Computed values

amorphous Al2O3 with 7.2 OH per nm², F atom (in ClF; bonded to Cl) of reacted ClF3 (split into ClFO (with O from the slab, with no bond to the surface) and 2 × F (on Al)), coverage 0.90 per nm² by r²SCAN on r²SCAN+rVV10 geometries (remark: one small patch, and a learned potential made the glass; the surface is metastable, as it has a lower form; other products may be lower) => F Bader charge (ground state) -0.43 e
bare monoclinic HfO2(-111), F atom (bonded to S, and to Hf of the surface) of intact adsorbed SF6, coverage 0.76 per nm² by r²SCAN on r²SCAN+rVV10 geometries => F Bader charge (ground state) -0.69 e
InGaZnO4 [P2/m], F on O's site next to Mg on Zn's site, Ga and Zn ordered in rows, charge +1, on the O site with 1 Zn at 1.98 Å and 3 In at 2.15 to 2.17 Å, atom: F with 1 Mg at 2.03 Å and 3 In at 2.34 to 2.36 Å, part of the defect by r2SCAN => net Bader charge on F in the ground state -0.83 e
clean InP(110), F atom (bonded to In of the surface) of reacted F2 (split into F (on P) and F (on In)), 0.68 nm⁻² coverage by r²SCAN on r²SCAN+rVV10 geometries (remark: other products may be lower) => F Bader charge (ground state) -0.74 e, final-state partial charge on F from Bader analysis, including the charge of the core hole 0.00 e, gain in QTAIM electron population of the adsorbate due to the core hole (exaggerates the charge transfer) 0.25
alpha-quartz silicon(IV) oxide [#154], F–F complex (F_O–F_O), charge 0, atom: F with 1 Si at 1.58 Å, part of the defect by r2SCAN => net Bader charge on F in the ground state -0.85 e
monoclinic hafnium zirconate [#7], F–F complex (F_O–F_O), polar orthorhombic phase, Hf and Zr in alternate (001) planes, charge -2, on the O site with 2 Zr at 2.04 to 2.16 Å and 1 Hf at 2.13 Å and the O site with 2 Zr at 2.03 to 2.16 Å and 1 Hf at 2.13 Å, atom: F with 1 Hf at 2.10 Å, 2 Zr at 2.12 to 2.31 Å, 4 O at 2.45 to 2.72 Å and 1 F at 2.53 Å, part of the defect by r2SCAN => net Bader charge on F in the ground state -0.81 e
clean RuAl(110), F atom (in F3S; bonded to S; one of 3 alike) of reacted SF6 (split into F3S (on Ru), 2 × F (on Al and Ru) and F (on Al)), 1.00 nm⁻² coverage by r²SCAN on r²SCAN+rVV10 geometries (remark: other products may be lower) => F Bader charge (ground state) -0.66 e, final-state partial charge on F from Bader analysis, including the charge of the core hole 0.01 e, gain in QTAIM electron population of the adsorbate due to the core hole (exaggerates the charge transfer) 0.78, spread of the F 1s initial-state shifts across like atoms (highest minus lowest) 0.14 eV
cubic platinum [#225], F in an interstitial position (F_i), energetically preferred site, F with 4 neighboring Pt by r2SCAN (remark: run without spin, though r2SCAN would give the crystal moments) => Bader charge on F -0.61 e, F Bader volume 7.5 Å^3
bare Si(100) in the p(2×2) buckled-dimer reconstruction, F atom (in C2F3O2; bonded to C; one of 3 alike) of reacted CF3COOH (split into C2F3O2 (on Si) and H (on Si)), 0.85 nm⁻² coverage by r²SCAN on r²SCAN+rVV10 geometries (remark: other products may be lower) => F Bader charge (ground state) -0.67 e, final-state partial charge on F from Bader analysis, including the charge of the core hole 0.07 e, gain in QTAIM electron population of the adsorbate due to the core hole (exaggerates the charge transfer) 0.21, spread of the F 1s initial-state shifts across like atoms (highest minus lowest) 0.11 eV
uncovered (111) face of rhodium, F atom (bonded to Ti) of intact adsorbed TiF4, 1.01 nm⁻² coverage by r²SCAN on r²SCAN+rVV10 geometries => F Bader charge (ground state) -0.62 e, final-state partial charge on F from Bader analysis, including the charge of the core hole 0.03 e, gain in QTAIM electron population of the adsorbate due to the core hole (exaggerates the charge transfer) 0.62
bixbyite In2O3 [Ia-3], Sn on In's site next to interstitial F, charge 0, on the In site with 6 O at 2.18 Å, atom: F with 4 In at 2.20 to 2.52 Å and 6 O at 2.44 to 2.61 Å, part of the defect by r2SCAN => net Bader charge on F in the ground state -0.81 e
cubic Mo3Al [#223], migration of the F interstitial, F surrounded by 3 Mo and 2 Al at the rate-determining saddle point for three-dimensional diffusion by r2SCAN => Bader charge on F -0.92 e, F Bader volume 8.0 Å^3